First-principles data

C on As's site next to Te on As's site in zinc-blende GaAs in F-43m (in its lowest form at each charge) was studied in HSE06, where its V_rel (q = 0) equals -15.7 Å^3, its lowest (most negative or least positive) strain derivative of the formation energy among defect orientations, (001) biaxial tension, q = 0 equals 73 meV/%, its maximum dE_f/dε over defect orientations for biaxial tensile strain in the (001) plane, charge state 0 equals 85 meV/%, its strain sensitivity of the defect formation energy under [110] uniaxial tensile stress, signed minimum over orientations (q = 0) equals 28 meV/% and its strain sensitivity of the defect formation energy under [110] uniaxial tensile stress, signed maximum over orientations (q = 0) equals 43 meV/%.
Within r²SCAN, Mo vacancy migration in Mo3 Si1 in No. 223 (matrix self-diffusion) is found to have a ground-state relaxation volume of -5.9 Å^3 and a relaxation volume at the saddle point of -2.1 Å^3.
The (As_Si + Mg_Si) complex in 4H-SiC in No. 186 (most stable geometry for each charge state) was studied in DD-r²SCAN (remark: not checked against measurements), where its V_rel (q = 0) equals 9.3 Å^3, its formation energy sensitivity to equibiaxial tensile strain in the (001) plane for the defect with charge 0, ∂E_form/∂ε equals -240 meV/%, its strain sensitivity of the defect formation energy under [100] uniaxial tensile stress, signed minimum over orientations (q = 0) equals -126 meV/% and its strain sensitivity of the defect formation energy under [100] uniaxial tensile stress, signed maximum over orientations (q = 0) equals -73 meV/%.
Within HSE06, Zr_Ga in CuAu-type In0.5Ga0.5As (alloy with ordered site occupancies, energetically preferred defect structure taken separately for each charge) (remark: not checked against measurements) is found to have a relaxation volume in charge state +1 with the Fermi level at the valence band maximum of 14.0 Å^3, a relaxation volume for q = +1, EF at the CBM of 30.6 Å^3, a change in formation energy per unit tensile biaxial strain in the (001) plane for charge state +1 with the Fermi level at the valence band maximum of -114 meV/% and a slope of defect formation energy vs. tensile strain, uniaxial stress loading along tetragonal [100], charge +1, Fermi level at VBM of -56 meV/%.
The (Mg_Ga + Sn_Ga) complex in alpha-GaN (most stable geometry for each charge state) was studied in DD-r²SCAN (remark: not checked against measurements), where its V_rel (q = 0) equals 8.9 Å^3, its formation energy sensitivity to equibiaxial tensile strain in the (001) plane for the defect with charge 0, ∂E_form/∂ε equals -204 meV/% and its strain coefficient of the formation energy for uniaxial stress along [100], tension positive, charge state q = 0 equals -69 meV/%.
Within DD-r²SCAN, the (C_O + Ti_Zr) complex in monoclinic ZrO2 in No. 14 (most stable geometry for each charge state) (remark: not checked against measurements) is found to have a relaxation volume in charge state -2 with the Fermi level at the valence band maximum of 4.9 Å^3, a relaxation volume for q = -2, EF at the CBM of 4.3 Å^3, a change in formation energy per unit tensile biaxial strain in the (001) plane for charge state -2 with the Fermi level at the valence band maximum of -59 meV/% and a dE^f/dε under [100] uniaxial tension, charge state -2, EF = EV of -106 meV/%.
Ge on Al's site next to Y on Al's site in α-Al2O3 in R-3c (in its lowest form at each charge) was studied in DD-r²SCAN (remark: not checked against measurements), where its relaxation volume in charge state +1 with the Fermi level at the valence band maximum equals 13.6 Å^3, its relaxation volume for q = +1, EF at the CBM equals 21.6 Å^3, its change in formation energy per unit tensile biaxial strain in the (001) plane for charge state +1 with the Fermi level at the valence band maximum equals -414 meV/% and its dE^f/dε under [100] uniaxial tension, charge state +1, EF = EV equals -146 meV/%.
The (Mg_Hf + Sc_Hf) complex in m-HfO2 (most stable geometry for each charge state) was studied in HSE06 (remark: not checked against measurements), where its relaxation volume in charge state -1 with the Fermi level at the valence band maximum equals -0.6 Å^3, its relaxation volume for q = -1, EF at the CBM equals -0.7 Å^3, its change in formation energy per unit tensile biaxial strain in the (001) plane for charge state -1 with the Fermi level at the valence band maximum equals -18 meV/% and its dE^f/dε under [100] uniaxial tension, charge state -1, EF = EV equals -64 meV/%.
Ir_Zn in zincite (ZnO) (most stable geometry for each charge state) was studied in r²SCAN (remark: not checked against measurements), where its relaxation volume in charge state +2 with the Fermi level at the valence band maximum equals 11.8 Å^3, its relaxation volume for q = +2, EF at the CBM equals 15.1 Å^3, its change in formation energy per unit tensile biaxial strain in the (001) plane for charge state +2 with the Fermi level at the valence band maximum equals -187 meV/%, its lowest slope of formation energy vs. tensile strain among defect orientations, uniaxial stress along [100], charge +2, Fermi level at the valence band maximum equals -70 meV/% and its formation energy change per unit tensile strain under [100] uniaxial stress, highest value over orientations, q = +2, EF at the valence band maximum equals -8 meV/%.
Within DD-r²SCAN, Be on Al's site next to Li on Al's site in wurtzite AlN in P63mc (in its lowest form at each charge) (remark: not checked against measurements) is found to have a relaxation volume in charge state -1 with the Fermi level at the valence band maximum of 0.1 Å^3, a relaxation volume for q = -1, EF at the CBM of -6.9 Å^3, a change in formation energy per unit tensile biaxial strain in the (001) plane for charge state -1 with the Fermi level at the valence band maximum of -144 meV/%, a lowest slope of formation energy vs. tensile strain among defect orientations, uniaxial stress along [100], charge -1, Fermi level at the valence band maximum of -66 meV/% and a formation energy change per unit tensile strain under [100] uniaxial stress, highest value over orientations, q = -1, EF at the valence band maximum of -43 meV/%.
The (Li_Ga + Ti_Ga) complex in monoclinic Ga2O3 (most stable geometry for each charge state) was studied in DD-r²SCAN (remark: not checked against measurements), where its relaxation volume in charge state -1 with the Fermi level at the valence band maximum equals 3.8 Å^3, its relaxation volume for q = -1, EF at the CBM equals -3.4 Å^3, its change in formation energy per unit tensile biaxial strain in the (001) plane for charge state -1 with the Fermi level at the valence band maximum equals -69 meV/% and its dE^f/dε under [100] uniaxial tension, charge state -1, EF = EV equals -17 meV/%.
Within HSEsol, the (Cl_O + Zn_Cu) complex in cuprite (Cu2O) (most stable geometry for each charge state) (remark: not checked against measurements) is found to have a relaxation volume in charge state +1 with the Fermi level at the valence band maximum of 18.9 Å^3 and a relaxation volume for q = +1, EF at the CBM of 22.6 Å^3.
Ir_In in zinc-blende InP in No. 216 (most stable geometry for each charge state) was studied in DD-r²SCAN (remark: the spin is unsure), where its V_rel (q = 0) equals -16.2 Å^3, its lowest (most negative or least positive) strain derivative of the formation energy among defect orientations, (001) biaxial tension, q = 0 equals -5 meV/%, its maximum dE_f/dε over defect orientations for biaxial tensile strain in the (001) plane, charge state 0 equals 100 meV/%, its strain sensitivity of the defect formation energy under [110] uniaxial tensile stress, signed minimum over orientations (q = 0) equals -2 meV/% and its strain sensitivity of the defect formation energy under [110] uniaxial tensile stress, signed maximum over orientations (q = 0) equals 50 meV/%.
Within HSEsol, the (La_Zr + H_i) complex in zircon (ZrSiO4) (most stable geometry for each charge state) (remark: not checked against measurements) is found to have a relaxation volume in charge state +2 with the Fermi level at the valence band maximum of 18.9 Å^3 and a relaxation volume for q = +2, EF at the CBM of 27.0 Å^3.
The (Sr_La + Sr_La) complex in rhombohedral LaAlO3 (most stable geometry for each charge state) was studied in r²SCAN (remark: rough, as the host's stress is far from linear; depends on the cell's size; not checked against measurements), where its V_rel (q = 0) equals 5.2 Å^3, its formation energy sensitivity to equibiaxial tensile strain in the (001) plane for the defect with charge 0, ∂E_form/∂ε equals -34 meV/%, its strain sensitivity of the defect formation energy under [100] uniaxial tensile stress, signed minimum over orientations (q = 0) equals -38 meV/% and its strain sensitivity of the defect formation energy under [100] uniaxial tensile stress, signed maximum over orientations (q = 0) equals 15 meV/%.
Within r²SCAN, I diffusing interstitially in C1 Ta1 in No. 225 (kick-out configuration with I in place of C at the energy minimum, taken at the highest saddle for 3D migration, with 4 C and 4 Ta around I) (remark: rough, from a coarse k-mesh) is found to have an Ω_rel of 36.3 Å^3.